Q: What does r2SCAN+rVV10//rev-vdW-DF2 give for the reaction Co(acac)3(g) + AlI3(g) + 15/2 H2(g) → CoAl(s) + 6 CO(g) + 3/2 I2(g) + 9 CH4(g) (acac: acetylacetonate) (remark: this method missed its lab check, putting depositions too far uphill)?
A: The electronic reaction energy is 2.65 eV, the reaction free energy with each gas at 1 bar (200 °C) is -2.68 eV, the reaction free energy with each gas at 1 bar (300 °C) is -3.85 eV and the reaction free energy with each gas at 1 bar (400 °C) is -4.99 eV.

Task: estimate the DD-PBE0 result for nitrogen substituting for oxygen in amorphous indium gallium zinc oxide (In:Ga:Zn = 2:2:1) (O site with Ga–O = 1.89 Å and In–O = 2.08, 2.09 Å before defect formation) (remark: a learned potential made the glass; not checked against measurements, and a related check on crystals missed; a single hole may be bound too weakly; one site in one model).
Answer: transition level below conduction band (+1/0) 0.44 eV, transition level below conduction band (0/-1) 1.53 eV, transition level above valence band (+1/0) 3.13 eV and transition level above valence band (0/-1) 2.04 eV

Q: What does ωB97X-D3(BJ) give for the homogeneous gas reaction in which Pt(CH$_{3}$)$_{2}$ oxidatively adds H$_{2}$O to afford PtH(CH$_{3}$)$_{2}$(OH)?
A: The Hirshfeld charge on the Pt in the product is 0.45 e.

Task: estimate the PBEsol ΔSCF on HSE06 geometries result for a Si atom (bonded to 4 O at 1.58 to 1.61 Å; 5.4 Å into the amorphous SiO2 from the interface) in a stack of SiO$_{2}$ film on the GaN(1-100) substrate (remark: atoms' shifts narrowly missed their lab check; one small model of the interface; the frozen core made Si's shifts 12% too large in test molecules).
Answer: core-level Si 2p binding-energy shift (relative to the mean line inside the amorphous SiO2) -0.19 eV, initial-state part of the Si 2p shift (relative to the mean line inside the amorphous SiO2) -0.22 eV and final-state (screening) part of the Si 2p shift (relative to the mean line inside the amorphous SiO2) 0.03 eV

Task: estimate the r2SCAN+rVV10//rev-vdW-DF2 result for the reaction CH3CH2CH* → CH3CH2C* + H* on Mo/N-terminated β-Mo2N(001) (remark: the same calculation in rev-vdW-DF2 missed its lab check).
Answer: activation barrier from the adsorbed reactant 0.02 eV

Q: What does CCSD(T)//PBE0-D3(BJ) give for the gas-phase reaction In(OtBu)3 + H2O → In(OH)(OtBu)2 + tBuOH (remark: not checked against measurements)?
A: The reaction enthalpy at 298 K is 12.3 kJ/mol.

Q: What does DLPNO-CCSD(T)/CBS//B3LYP-D4 plus ωB97M-V/SMD solvation give for the attack of HF(aq) that breaks the Si–N bond of Si(NH$_{2}$)$_{3}$-NHSiH$_{3}$ (a cluster representing silicon nitride) (3 additional explicit water molecules, 1 M etchant, associative mechanism) (remark: this method missed its lab check; probably overstates the barrier, as another protonated group would leave first; ωB97M-V's Si-N barriers are far below those from measured etch rates)?
A: The Gibbs energy barrier at 25 °C (largest rise from the reactants or any minimum reached first) is 66.0 kJ/mol and the log10 of the Eyring rate per bond in s⁻¹ (25 °C, 1 mol/L of etchant) is 1.2.

Q: What does rev-vdW-DF2//r2SCAN+rVV10 give for tetrakis(dimethylamido)hafnium adsorbed on a full inhibitor layer of pivalic acid (bound by tBuCOOH → C5H9O2* + ½ H2; 3.4 per nm²) on clean Cu(111) (1.48 nm² periodic slab model) (remark: not checked against measurements)?
A: The molecular adsorption energy (negative if bound) is -0.52 eV.

Q: What does PBEsol + Kubo-Greenwood give for amorphous-phase Ir$_{80}$Si$_{20}$ (simulated melt quench, clamped nuclei) (remark: the same calculation in r2SCAN missed its lab check on glasses; a learned potential made the glass)?
A: The residual resistivity is 126 μΩ cm.

Q: What does r2SCAN on HSE06 geometries give for As at an interstitial site in diamond cubic Si (charge 0, spin 1/2, about Cs symmetry, nucleus: Si with 4 Si at 2.31 to 2.36 Å, 3.77 Å from the atom with the most spin, mean of 2 alike) (remark: the isotropic part lacks core polarization)?
A: The isotropic ²⁹Si hyperfine coupling a is -38.8 MHz and the axial ²⁹Si hyperfine coupling b (A∥ = a + 2b) is -2.01 MHz.

Q: What does HSE06 give for a C-on-N substitution adjacent to a C-on-Si substitution in β-Si$_{3}$N$_{4}$ (P6$_{3}$/m, No. 176) (charge +2, spin 1/2, on the N site with 3 Si at a mean 1.73 Å, about Cs symmetry, nucleus: Si with 3 N at 1.73 to 1.77 Å and 1 C at 1.95 Å, 1.95 Å from the atom with the most spin)?
A: The net spin on the atom (in its Voronoi cell) is -0.011 electrons, the net s spin on the atom (in its PAW sphere) is -0.006 electrons, the net p spin on the atom (in its PAW sphere) is -0.012 electrons and the net d spin on the atom (in its PAW sphere) is 0.003 electrons.

Q: What does r2SCAN ΔSCF on HSE06 geometries give for a Zr atom (bonded to 7 O at 1.97 to 2.54 Å; 2.2 Å from the defect's centre; 1.3 Å into the orthorhombic Hf0.5Zr0.5O2 from the interface) at an O vacancy (charge +2; 0.4 Å into the orthorhombic Hf0.5Zr0.5O2 from the interface) in a stack of orthorhombic Hf0.5Zr0.5O2(100) on amorphous SiO2 (remark: atoms' shifts narrowly missed their lab check; one small model of the interface; the alloy is an ordered stand-in; atoms move off their sites)?
A: The core-level Zr 3d binding-energy shift (relative to the mean line inside the orthorhombic Hf0.5Zr0.5O2 without the defect) is 0.11 eV.

Task: estimate the HSE06+D3(BJ) result for an S vacancy near the interface of amorphous Al$_{2}$O$_{3}$ on single-layer MoS$_{2}$ (z = 1.5 Å into the ML MoS$_{2}$ from interface 2, site with 3 Mo nearest neighbours) (remark: one site in one model; a broken-symmetry spin state; this method missed its lab check).
Answer: isotropic Mo-95 hyperfine coupling of the atom with the most spin (charge state -1) 41.7 MHz

Q: What does HSE06-D3(BJ)//r2SCAN+rVV10 give for the reaction Al* + 3 F* + 2 SiI4(g) → Al vacancy + AlFI2(g) + 2 SiFI3(g) at a top Al atom (originally bonded to 5 F) on AlF$_{3}$ (amorphous) (in-plane supercell area: 1.39 nm2) (remark: r2SCAN+rVV10 missed its lab check on which materials etch; one site of one small amorphous model)?
A: The overall reaction energy per atom removed is 3.59 eV.

Task: estimate the rev-vdW-DF2 on r2SCAN+rVV10 geometries result for one He atom in low-density SiO$_{2}$ glass (at the bottleneck of one simulation cell, centered 3.31 Å from the nearest atom of the unperturbed glass, shortest guest–host contact He···O 3.30 Å) (remark: not checked against measurements; the glass is a bond-switching model; the top is approximate, as no saddle converged).
Answer: barrier to permeation (highest point of the easiest path through the glass, relative to the free gas) -0.03 eV and barrier to diffusion (highest point of the easiest path through the glass, relative to the lowest site) 0.02 eV

Task: estimate the r²SCAN result for a Zn atom (bonded to 4 O; 3.30 Å from the defect) at interstitial H (charge +1; as a hydroxyl; nearest metals In at 2.5 Å, Zn at 2.5 Å, Zn at 2.5 Å, Zn at 2.7 Å and In at 2.8 Å) in amorphous mixed oxide of indium, gallium and zinc in the atomic proportions 1:1:4 (remark: not checked against measurements; a learned potential made the glass; includes a lasting rearrangement of the glass; without the cell's charged background, about 0.2 eV higher per unit of positive charge; with the core hole its sign may differ).
Answer: initial-state Zn 1s binding-energy shift (relative to its element's mean in the defect-free film) 0.27 eV and initial-state Zn 1s binding-energy shift (relative to the same atom without the defect) 0.25 eV

Task: estimate the ωB97X-D3(BJ) result for the gas-phase protolysis RhCl(PF3)2 + CH3OH → Rh(CH3O)(PF3)2 + HCl.
Answer: Rh-Cl distance (reacting bond in the first reactant) 2.26 Å, Rh-Cl Mayer bond order (reacting bond in the first reactant) 0.86, Hirshfeld charge on the Rh in the first reactant 0.13 e, H-O distance (reacting bond in the second reactant) 0.96 Å and H-O Mayer bond order (reacting bond in the second reactant) 0.98

Q: What does optB88-vdW//rev-vdW-DF2 give for SiCl$_{2}$OC(CH$_{3}$)(CHC(CH$_{3}$)(O))(a) fragmentation to SiClOC(CH$_{3}$)(CHC(CH$_{3}$)(O))(a) + Cl(a) on (110)-oriented CsCl-type RuSi with Ru and Si in the terminating layer (remark: the same calculation in rev-vdW-DF2 missed its lab check; the saddle has no imaginary mode on a rigid slab)?
A: The activation barrier from the adsorbed reactant is 0.66 eV.

Task: estimate the ωB97X-D3(BJ) result for gaseous TaHCl (name: chlorohydridotantalum) (remark: a ground state's spin is unsure).
Answer: zero-point energy 0.157 eV

Task: estimate the r²SCAN result for a Mo-on-Hf substitution in m-HfO$_{2}$ (spin state with total moment 1 μB for defect charge -3 and 0 μB for defect charge -4, metastable form of the defect at charge -3) (remark: one charge is never the lowest (negative U); one charge would lose its carrier to a band; the host also self-traps holes; such values missed their lab check).
Answer: emission width at 0 K (hole capture at charge -4) 0.46 eV

Q: What does transition-state theory on optB88-vdW//r2SCAN+rVV10 give for MoOCl4 adsorbed on a full inhibitor layer of butanethiol (bound by BuSH → C4H9* + S* + ½ H2; 2.7 per nm²) on clean W(110) (lateral cell area 1.48 nm², under 10 Pa of gas) (remark: not checked against measurements; the inhibitors move aside, over an unknown barrier; with estimated vibrations)?
A: The log10 of the equilibrium fractional coverage by the intact molecule, ignoring reactions (400 °C) is 0.0.

Task: estimate the ωB97X-D3(BJ) result for the gas-phase abstraction Co(tmeda)Cl2 + H → Co(tmeda)Cl + HCl (tmeda: tetramethylethylenediamine).
Answer: Co-Cl distance (reacting bond in the first reactant) 2.21 Å, Co-Cl Mayer bond order (reacting bond in the first reactant) 0.85 and Hirshfeld charge on the Co in the first reactant 0.26 e

Q: What does RPBE on rescaled rev-vdW-DF2 geometries give for subsurface C_i in Mo(110) (C: 1.8 at./nm², strongest-binding site 2.15–4.3 Å deep) (remark: the same calculation in rev-vdW-DF2 missed its lab check on pure metals)?
A: The absorption energy (C taken from gaseous CH4 minus 2 H2, negative if exothermic) is 2.61 eV and the energy relative to C on the surface is 1.25 eV.

Task: estimate the r2SCAN+rVV10//rev-vdW-DF2 result for the elementary step MoOCl$_{4}$* + * → MoOCl$_{3}$* + Cl* on Mo$_{5}$Si$_{3}$(110) with Si termination (remark: this method puts whole depositions too far uphill; a bond is so stretched that an adsorbate may be little more than its pieces).
Answer: reaction energy (each species adsorbed separately) -1.21 eV